Calculations on YScPd₄Cu₂ (Cmmm, No. 65) with RPA@r²SCAN yield an energy of mixing from ScPd2Cu and YPd2Cu in the I4/mmm structure of 6.255 meV/atom.